With HSE06 hybrid DFT, we obtain for Ba on Hf's site next to W on Hf's site in monoclinic HfO2 (P21/c) (charge -2, spin 1, about C1 symmetry, nucleus: Ba with 8 O at 2.35 to 3.34 Å, part of the defect, 3.38 Å from the atom with the most spin) (remark: the isotropic part lacks core polarization) a principal ¹³⁷Ba hyperfine value (smallest in size) of 2.48 MHz, a principal ¹³⁷Ba hyperfine value (middle in size) of 2.84 MHz and a principal ¹³⁷Ba hyperfine value (largest in size) of 4.02 MHz.
With r2SCAN ΔSCF on r2SCAN+rVV10 geometries, we obtain for a surface O atom (bonded to H and Zn, and to Ga of the adsorbate; 0.6 Å above the adsorbate-free surface's top heavy atom) beside the adsorbed product of the step O-Ga(NMe2)2* + H2O → O-Ga(NMe2)(OH)* + HNMe2 (earlier: Ga(NMe2)3 monomer binds at O-H and loses NMe2 as HNMe2) on hydroxylated wz-ZnO(0001) (5.6 μ-OH nm⁻²) (coverage 0.92 per nm²) (remark: its lab check passed, but had no case like this; the slab has an unscreened polarization field; the product may have lower forms) a final-state (screening) contribution to the O 1s binding energy shift from the substrate line of 1.37 eV.
With r2SCAN meta-GGA, we obtain for P-4m2 GaAlAs₂ with 6.8×10²⁰ Mg atoms/cm³ occupying 6.25% of the Al positions (ordered alloy, periodic array of neutral dopants, at the undoped r2SCAN lattice, no spin-orbit coupling) (remark: not checked against measurements) a root-mean-square matrix element for hole scattering by dopants, multiplied by the cell volume, at wavevector transfer 0.55 Å⁻¹ and 0.21 eV from the band edge of 2 eV Å³.
Calculations on an O atom (neighbours Ga at 1.95 Å (which has 5 O), Ga at 2.01 Å (6 O), In at 2.07 Å (5 O), Ga at 2.26 Å (4 O); 2.57 Å from the defect) at interstitial H (charge -1; as H on metal; nearest metals Ga at 1.6 Å, In at 2.1 Å, Ga at 3.0 Å, Ga at 3.0 Å and Ga at 3.3 Å) in amorphous In-Ga oxide (In:Ga = 1:5) with HSE06 on r2SCAN geometries (remark: such values missed their lab check; a learned potential made the glass; usually not the lowest form at this charge) yield an electric quadrupole coupling constant C_Q of the O-17 nucleus of 4.16 MHz and an EFG asymmetry parameter η of 0.85.
With r2SCAN with a full core hole, we obtain for an O atom (neighbours Zn at 1.92 Å (which has 4 O), Zn at 1.93 Å (4 O), In at 2.05 Å (6 O)) in amorphous In-Ga-Zn oxide (In:Ga:Zn = 1:3:2) (defect-free, quenched sample 6, 1 eV broadening, energy scale calibrated to ZnO's measured peak) (remark: such values missed their lab check; a learned potential made the glass) a X-ray absorption onset E_onset at the O K edge (0.25 Mb criterion) of 531.59 eV, an O K-edge XAS centroid (528–548 eV) of 538.22 eV, an E_peak (O K-edge XAS, peak 1 of 4) of 534.3 eV, an O K-edge absorption peak energy (2nd of 4 peaks) of 536.4 eV, an E_peak (O K-edge absorption, peak 3 of 4) of 538.7 eV and an energy of the 4th of 4 peaks in the oxygen K-edge X-ray absorption spectrum of 540.4 eV.
With HSE06 on r2SCAN geometries, we obtain for an In atom (bonded to 6 O at 2.18 to 2.36 Å) in amorphous oxide of In and Ga in the atomic ratio 3:1 (defect-free, quenched sample 8) (remark: such values missed their lab check, which had only other elements; a learned potential made the glass) a nuclear quadrupole interaction constant C_Q(¹¹⁵In) of -142 MHz.
Calculations on a single interstitial Rh atom in a-MgAl₂O₄ (charge +1, mean over cells' lowest sites) with r2SCAN meta-GGA (remark: this method missed its lab check; a learned potential made the glass) yield a shortest Rh–X distance (X = any atom) of 2.23 angstrom.
Calculations on an O vacancy close to the SiO₂/Si₀.₂₅Ge₀.₇₅(001) interface, with unstrained Si₀.₂₅Ge₀.₇₅ (1.4 Å into the amorphous SiO2 from interface 1, total charge 0, reaction: Si-Si + H2 → Si-H + H-Si) with r2SCAN meta-GGA (remark: one path at one site in one model; the reactants have a lower arrangement; the products have a lower arrangement; not checked against measurements) yield an energy difference between final and initial states, E_f − E_i of 0.75 eV.
With a mean-field microkinetic model on rev-vdW-DF2 (worse than guessing on published processes), we obtain for thermal ALD of MoSi2 on Mo/Si-terminated tetragonal MoSi2(110) from MoI4, then SiH2I2 (doses: 10 Pa for 2 s then 100 Pa for 10 s, with 5 s purges) (remark: this model missed its lab check; growth from the precursor alone may be false; some by-products' volatility is assumed; no growth of MoSi2; that may be false, as this functional puts deposition too far uphill) a net growth per cycle (GPC) of Mo at 100 °C of 0.00 atoms/nm², a net growth per cycle (GPC) of Si at 100 °C of 0.00 atoms/nm², a net growth per cycle (GPC) of Mo at 200 °C of 0.00 atoms/nm², a net growth per cycle (GPC) of Si at 200 °C of 0.00 atoms/nm², a net growth per cycle (GPC) of Mo at 300 °C of 0.050 atoms/nm² and a net growth per cycle (GPC) of Si at 300 °C of 0.10 atoms/nm².
With r2SCAN meta-GGA, we obtain for an O atom (bonded to 3 In and 1 Ga at 1.82 to 2.52 Å) in amorphous oxide with a metal composition of In:Ga:Zn = 3:2:1 (defect-free, quenched sample 4) (remark: such values missed their lab check; a learned potential made the glass) an electric quadrupole coupling constant C_Q of the O-17 nucleus of 3.58 MHz and an EFG asymmetry parameter η of 0.79.
With HSE06-D3(BJ)//r2SCAN+rVV10, we obtain for the etch step (*Si)2(*SiF)GeF → the surface without it + GeF2(g) (GeF2 leaving, with its neighbour's F; Ge in place of the reacting Si atom) on Si(100)-(2×1), with one F on each dimer atom (1.18 nm² cell) (remark: r2SCAN+rVV10 missed its lab check on barriers; for the first to leave a perfect terrace; the products lie above the transition state; the saddle covers only part of the step) an activation energy of 2.15 eV.
With PBEsol at r2SCAN's lattice, we obtain for the (Hᵢ–C(B)) defect complex in cubic boron nitride (charge 0, C3v symmetry, local vibrational mode: the highest of 2, mainly a stretch of C-H) (remark: rough, as the stretch pulls hard on its neighbours) a harmonic wavenumber of 2609 cm⁻¹.
With r2SCAN meta-GGA, we obtain for an O atom (neighbours Zn at 2.02 Å (which has 5 O), Zn at 2.06 Å (4 O), In at 2.38 Å (6 O), In at 2.41 Å (6 O), In at 2.42 Å (6 O)) in amorphous oxide of In and Zn in the atomic ratio 1:2 (defect-free, quenched sample 4) (remark: not checked against measurements; a learned potential made the glass) an initial-state contribution to the O 1s binding energy shift from the average over O atoms in the defect-free film of 0.15 eV.
Calculations on the (Oᵢ–Oᵢ) defect complex in baddeleyite (zirconia) (charge -2, C1 symmetry, local vibrational mode: the only one, mainly a stretch of O-O) with PBEsol at r2SCAN's lattice (remark: its lab check passed, but had no case like this) yield a harmonic wavenumber of 914 cm⁻¹.
Calculations on gaseous Ga(CH3O)2(CH3) with ωB97X-D3(BJ) yield a dipole moment of 1.97 D.
With r2SCAN meta-GGA, we obtain for interstitial C at the Si-terminated CoSi₂(111)/Ru(0001) coincidence interface (one solute atom per 0.86 nm², matched at 7:13 surface cells, rotated by 5.2°, Ru strained by 2% and 2%) (remark: not checked against measurements; an idealized interface, with no sites tried inside the Ru; it's nearly two separate defects in one place; the conductor would break within itself first) a free-surface segregation energy from its most stable form, which pushes one Co off its site into an interstice, in bulk CoSi2 (negative if bound) (solute on the Ru fracture surface) of -2.60 eV.
Calculations on an O atom (bonded to 4 In; 3.72 Å from the defect) at interstitial H (charge -1; as a hydroxyl; nearest metals In at 2.7 Å, In at 2.8 Å, In at 2.9 Å, In at 3.2 Å and In at 3.7 Å) in amorphous In2O3 with r2SCAN meta-GGA (remark: not checked against measurements; a learned potential made the glass; metals trap two of the electrons, and in HSE06 such forms are almost never as stable as charge +1; without the cell's charged background, about 0.2 eV higher per unit of positive charge; with the core hole its sign may differ) yield an initial-state contribution to the O 1s binding energy shift from the average over O atoms in the defect-free film of 0.05 eV and an initial-state O 1s core-level shift (CLS) from the same atom's binding energy in the pristine structure of 0.08 eV.
With rev-vdW-DF2 on r2SCAN+rVV10 geometries, we obtain for the reaction Si-O + H2S → Si-SH + H-O of one molecule with one Si-O bond in borophosphosilicate glass (Si₂₈B₆P₄O₇₅, B:P:Si = 3:2:14) (at one 1.66 Å bond picked for a low transition state, with the attacked Si bonded to 4 O, and the leaving O to 1 P and 1 Si at an angle of 123° to the bond) (remark: the same calculation in r2SCAN+rVV10 missed its lab check on reaction energies; the glass is a bond-switching model; other bonds change too; includes a lasting rearrangement of the glass) an overall reaction energy from the free gas molecule and guest-free glass to the product (negative if downhill) of 0.10 eV.
With HSE06+D3(BJ)//r2SCAN+rVV10, we obtain for a 6-atom Au cluster on monolayer 1T-PtSe2 (lowest form found, unreacted with the surface) (remark: the same calculation in r2SCAN+rVV10 missed its lab check; the flat form isn't level) an E_b/n relative to isolated adatoms (positive = attractive) of 1.06 eV, a per-atom atomization energy of the supported cluster, to free atoms and the bare surface of 2.45 eV and a splitting energy into 4-atom + 2-atom adsorbed clusters of 2.03 eV.
With harmonic transition-state theory on optB88-vdW//rev-vdW-DF2, we obtain for surface decomposition of SiI₃* to SiI₂* + I* on the Si termination of Mo₅Si₃(110) (remark: the same calculation in rev-vdW-DF2 missed its lab check on barriers; the barrier may be too low, as DFT didn't follow the whole path; the saddle is mainly another motion than the bond's breaking) a log10 of the rate constant of the forward reaction in s⁻¹ at 200 °C of 12.1, a log10 of the rate constant of the forward reaction in s⁻¹ at 300 °C of 12.2, a log10 of the rate constant of the forward reaction in s⁻¹ at 400 °C of 12.3 and a log10(k_rev/s⁻¹) at 300 °C, per site at unit coverages of 3.7.
With rev-vdW-DF2, we obtain for the reaction Ru(dmpd)2* → Ru(CH3C(CH2)CHC(CH2)CH2)(dmpd)* + H* on Ru(10-15) precovered with 1.2 dmpd per nm² (1.69 nm² cell, dmpd: 2,4-dimethylpentadienyl) (remark: this method missed its lab check on clean surfaces' barriers) an E_TS − E(gas-phase reactant) of -2.92 eV.
Calculations on an O atom (bonded to 1 In and 2 Ga; 3.83 Å from the defect) at an O vacancy (charge 0; the missing O was bonded to 3 Ga; nearest metals Ga at 1.4 Å, Ga at 1.6 Å, Ga at 2.3 Å, In at 3.2 Å and In at 3.7 Å) in amorphous In-Ga oxide (In:Ga = 1:2) with LAK on r2SCAN geometries (remark: such values missed their lab check; a learned potential made the glass; includes a lasting rearrangement of the glass) yield an electric quadrupole coupling constant C_Q of the O-17 nucleus of 4.92 MHz.
Calculations on P-4m2 GaAlAs₂ with 3.4×10²⁰ Si atoms/cm³ occupying 3.12% of the Al positions (ordered alloy, periodic array of neutral dopants, at the undoped r2SCAN lattice) with r2SCAN meta-GGA (remark: the same calculation in HSE06 missed its lab check) yield a relative shift in the optical (conductivity) effective mass caused by the spin–orbit interaction (undoped host, rigid-band model, matched electron concentration) of 0.0 %.
Calculations on a surface Co atom (bonded to H and 9 Co; level with the adsorbate-free surface's top heavy atom; one of 4 alike) beside the adsorbed product of the step SiH3* → SiH2* + H* (earlier: SiH4 dissociates at its bond to H) on clean Co(0001) (coverage 1.19 per nm²) with r2SCAN ΔSCF on r2SCAN+rVV10 geometries (remark: its lab check passed, but had no case like this; its calibration, in a metal, may not carry over; the product may have lower forms; about the mean of a spin-split line) yield a Co 2p3/2 BE (vs. E_F, one-point calibration to experiment) of 778.39 eV.
Calculations on a Cᵢ center in alpha-niobium dioxide (I4₁/a, #88) with DD-RSH-CAM (remark: this charge state isn't settled) yield a d_NN(C–O) at q = +6 of 1.40 angstrom, a d_NN(C–O) at q = +4 of 1.41 angstrom, a d_NN(C–O) at q = +2 of 1.40 angstrom and a d_NN(C–Nb) at q = 0 of 2.13 angstrom.
With r2SCAN meta-GGA, we obtain for an O atom (neighbours Ga at 1.86 Å (which has 4 O), Zn at 1.98 Å (4 O), Zn at 2.00 Å (5 O)) in amorphous oxide of Ga and Zn in the atomic ratio 2:1 (defect-free, quenched sample 3) (remark: not checked against measurements; a learned potential made the glass) an initial-state contribution to the O 1s binding energy shift from the average over O atoms in the defect-free film of -0.57 eV.
With r2SCAN+rVV10//rev-vdW-DF2, we obtain for the reaction MoCp(CO)2(NO)* → MoCp(CO)2* + NO* on Mo(110) precovered with 9.1 NH per nm² (1.75 nm² cell) (remark: the same calculation in rev-vdW-DF2 missed its lab check on clean surfaces' barriers; the layer has a lower arrangement that the search missed; the layer rearranges into a higher form than its reference, and a lower one may exist) an energy barrier for the surface reaction from the adsorbed initial state of 1.05 eV, an E_TS − E(gas-phase reactant) of -4.87 eV and a ΔΔE_TS (covered − clean, each vs. gas phase) of 1.39 eV.
With PBEsol ΔSCF on r2SCAN+rVV10 geometries, we obtain for an N atom (in a molecule with no bond to the surface; bonded to 2 C and Ta; one of 5 alike) of intact adsorbed Ta(NMe2)5 on (101) surface of α-cristobalite SiO₂ with a single-silanol density of 4.9 nm⁻² (coverage 0.61 per nm²) (remark: its lab check passed, but had no case like this; at best metastable, as a reacted form is lower) a N 1s binding energy (referenced to the vacuum level of the adsorbate-free surface, calibrated to one measured line) of 403.02 eV.
Calculations on the (Hf(Al)–Cl(O)) defect complex in α-alumina (charge +1, spin 1/2, about C1 symmetry, nucleus: O with 3 Al at 1.81 to 1.96 Å and 1 Hf at 2.01 Å, 2.01 Å from the atom with the most spin) with PBEsol on HSE06 geometries yield an a_iso(¹⁷O) of 2.76 MHz, an anisotropic ¹⁷O hyperfine coupling constant b (A∥ = a + 2b) of -6.37 MHz, an eQV_zz/h at the ¹⁷O nucleus of 2.01 MHz and a N↑ − N↓ in the atom's Voronoi cell of 0.066 electrons.
Calculations on interstitial Si near the interface of SiO2 on Si(001) (model 3) (5.4 Å into the Si from interface 1, bonded to 4 Si at charge +2, bonded to 4 Si at charge -1) with r2SCAN meta-GGA (remark: one site in one model; the defect moves or rebonds away from this site; its depth differs with its charge; the same calculation in HSE06 missed its lab check) yield a defect level (+2/0) above E_V of silicon of 0.35 eV.
With rev-vdW-DF2, we obtain for the splitting of surface-bound SiH₃CH₃ into adsorbed SiH₂CH₃ and one hydrogen adatom on the silicon-terminated (112) face of tetragonal WSi₂ precovered with 6.4 bromine atoms per square nanometer (1.24 nm² cell) (remark: this method missed its lab check on clean surfaces' barriers; the surface itself rearranges; the layer has a lower arrangement that the search missed) an energy barrier for the surface reaction from the adsorbed initial state of 0.81 eV.
Calculations on the reaction Ni(dmap)2* → Ni(dmap)* + dmap* on Ni/Si-terminated NiSi(111) precovered with 2.6 N(CH3)2 per nm² (1.54 nm² cell, dmap: 1-dimethylamino-2-propoxide) with rev-vdW-DF2 (remark: this method missed its lab check on clean surfaces' barriers; the layer rearranges into a higher form than its reference, and a lower one may exist; any barrier to entering the layer is left out) yield an E_TS − E(gas-phase reactant) of -2.38 eV.